{"compound": "nickel (111) surface with adsorbed NH3", "system": "0.85 nm² surface supercell", "method": "RPBE//rev-vdW-DF2", "remark": "not checked against measurements", "coverage-averaged adsorption energy at 1.2/nm², per adsorbate, negative when stable [eV]": -0.47, "coverage-averaged adsorption energy at 2.4/nm², per adsorbate, negative when stable [eV]": -0.36, "coverage-averaged adsorption energy at 3.5/nm², per adsorbate, negative when stable [eV]": -0.25, "coverage-averaged adsorption energy at 4.7/nm², per adsorbate, negative when stable [eV]": -0.18, "coverage-averaged adsorption energy at 5.9/nm², per adsorbate, negative when stable [eV]": -0.01}
{"compound": "one Br dopant at a first-layer Rh lattice site of the Rh(111) slab", "system": "optimized geometry has Br off its nominal site", "method": "rev-vdW-DF2", "remark": "metastable, as the impurity lies lower away from the site", "perpendicular height of bromine measured from the outermost atoms of the clean surface [Å]": 1.69, "distance of Br from the ideal lattice position [Å]": 2.03, "nearest Br–Rh separation [Å]": 2.49, "Bader charge on Br [e]": -0.25, "maximum host-atom displacement [Å]": 0.05}
{"compound": "amorphous InGaO_x (In/Ga = 1/2)", "system": "Ga atom (bonded to 5 O; to 6 O without the defect; 2.46 Å from the defect) at an O vacancy (charge +2; the missing O was bonded to 2 In and 2 Ga; nearest metals In at 2.1 Å, Ga at 2.4 Å, Ga at 2.5 Å, In at 2.5 Å and Ga at 3.6 Å)", "method": "HSE06 on r²SCAN geometries", "remark": "such values missed their lab check; a learned potential made the glass", "⁷¹Ga quadrupole coupling C_Q (eQV_zz/h) [MHz]": 24.1}
{"compound": "unsupported 6-cation-layer HfO2 (-111) slab cleaved from the monoclinic P21/c phase", "system": "clean surfaces, 2 Al substituting for Hf and 1 O vacancy per 44 Å² cell, dopants in the central layers", "method": "r²SCAN+rVV10", "remark": "not checked against measurements", "ΔE_sol vs. corundum and monoclinic HfO2 [eV per Al]": 1.618, "absolute change in vacuum-level offset upon doping [eV]": 0.06}
{"compound": "gas-phase dissociative electron attachment e⁻ + MoEtCl → MoEt⁻ + Cl", "method": "ωB97M-V//ωB97X-D3(BJ)", "remark": "not checked against measurements", "thermochemical reaction threshold ΔE(0 K) [eV]": 3.91}
{"compound": "In2O3 (Ia-3) with Cl on 2.08% of the O sites (9.5×10²⁰ cm⁻³)", "system": "periodic array of neutral dopants, at the undoped r2SCAN lattice, no spin-orbit coupling", "method": "HSE06 on r²SCAN geometries", "remark": "not checked against measurements", "electron Fermi energy referenced to the conduction band edge [eV]": 1.216}
{"compound": "bare alpha-Al2O3 (0001)", "system": "surface Al atom (bonded to 3 O, and to O of the adsorbate; 0.3 Å above the adsorbate-free surface's top heavy atom) beside intact adsorbed H2O, coverage 0.73 × 10¹⁴ cm⁻²", "method": "PBEsol ΔSCF on r²SCAN+rVV10 geometries", "Al 2p3/2 CLS relative to the substrate component [eV]": 0.21}
{"compound": "isolated B⁰–Kr⁰ atom pair", "system": "lowest-lying state found, taken as positive with the positive pole at Kr", "method": "scalar-relativistic r²SCAN", "dipole moment μ at an interatomic distance of 2.6 Å [D]": 1.43, "dipole moment μ at an interatomic distance of 2.8 Å [D]": 0.98, "dipole moment μ at an interatomic distance of 3 Å [D]": 0.66}
{"compound": "InGaZnO4", "space_group": "P2/m", "system": "zinc-on-indium antisite defect (ZnIn), Ga and Zn ordered in rows, charge 0, spin 1/2, on the In site with 6 O at a mean 2.19 Å, about C2h symmetry, nucleus: O with 1 Ga at 1.90 Å and 2 In at 2.16 Å, 2.82 Å from the atom with the most spin, mean of 2 alike", "method": "r²SCAN on HSE06 geometries", "remark": "in a test radical the isotropic part was over 25% off the all-electron value", "¹⁷O isotropic hyperfine coupling constant [MHz]": 4.03, "b(¹⁷O) in A∥ = a + 2b [MHz]": 0.17}
{"compound": "CH3CHC(C)O* on Ru(10-15)", "method": "RPBE//rev-vdW-DF2", "remark": "the same calculation in rev-vdW-DF2 missed its lab check", "formation energy relative to CH4(g), H2O(g) and H2(g) [eV]": 4.13}
{"compound": "SiCl4(ads) on the mixed Ni–Si termination of NiSi(010) (unit cell edges b < a < c)", "method": "detailed balance with unit sticking on r²SCAN+rVV10//rev-vdW-DF2", "remark": "the same calculation in rev-vdW-DF2 missed its lab check on binding energies", "log10 k_des (s⁻¹) at 200 °C": 11.4, "log10 k_des (s⁻¹) at 300 °C": 12.0, "log10 k_des (s⁻¹) at 400 °C": 12.5}
{"compound": "quartz (SiO2)", "space_group": "P3_221", "system": "hafnium–vacancy defect pair (HfSi–VO), -1 charge state, S = 1/2, symmetry close to C1", "method": "PBEsol on HSE06 geometries", "remark": "a lower, rearranged state exists", "total spin population on the Hf atoms [electrons]": 0.49, "total spin population on the O atoms [electrons]": 0.31, "total spin population on the Si atoms [electrons]": 0.20}